{"formula": "monoclinic Ag₃SnSb", "sg": "#11", "xc": "DFT (PBEsol)", "lattice constant a [Å]": 5.803, "lattice constant b [Å]": 4.307, "lattice constant c [Å]": 8.465, "density [g/cm³]": 9.022, "mean distance to the nearest neighbour [Å]": 2.846, "β of the conventional cell [°]": 101.1}
{"formula": "orthorhombic Nb₂Pd₂SiGe", "sg": "#31", "xc": "DFT (PBEsol)", "formation energy [eV per atom]": -0.66}
{"formula": "trigonal MgZn₅Se₄Te₂(10-10) surface", "sg": "#157", "case": "18.5 Å slab", "xc": "GLLB-SC", "computed band gap [eV]": 2.84}
{"formula": "Ge2SnF8", "sg": "C2/m", "case": "sheet, 1 layer", "xc": "r²SCAN+rVV10+SOC", "electron effective mass [electron masses]": 0.70}
{"formula": "monoclinic I", "sg": "#5", "case": "Se_I center (site 3 of 4), substituted fraction x = 1/24", "xc": "r²SCAN0", "remark": "doubtful", "computed widest gap near the Fermi level [eV]": 1.719, "experiment": "undoped I (phase not stated): band gap 1.3 eV (approximate)"}
{"formula": "trigonal HfNiAuAl(10-10) surface", "sg": "#164", "case": "11.0 Å slab", "xc": "DFT (PBEsol)", "surface energy [J/m²]": 2.34}
{"formula": "rhombohedral BaPd₂Ga", "sg": "#166", "xc": "SevenNet-0 (machine-learned potential)", "remark": "without LO-TO splitting", "highest zone-center phonon [cm⁻¹]": 163}
{"formula": "orthorhombic Ag₃SF₂(010) surface", "sg": "#71", "case": "9.8 Å slab", "xc": "MS-B86bl", "density of states within about 0.2 eV of the Fermi level [states/eV per atom]": 0.273}
{"formula": "monoclinic HfZrTi₂Se₈", "sg": "#12", "case": "atomically thin sheet, number of layers: 2", "xc": "r²SCAN+D3(BJ)", "ionization energy [eV]": 5.59}
{"formula": "L12 TiAl₃", "case": "Fe_Al center, substituted fraction x = 1/24", "xc": "HSE06 hybrid DFT", "remark": "doubtful", "net spin moment of the cell [μB]": 2.549}
{"formula": "monoclinic Bi₂Sb₂S₃Te₃", "sg": "#6", "xc": "HSE06+D3(BJ)", "remark": "doubtful: it includes the strain energy of another functional's geometry", "formation energy [eV per atom]": -0.25}
{"formula": "VSn2", "sg": "I4/mcm", "xc": "HSE06 hybrid DFT", "computed band gap [eV]": 0.00}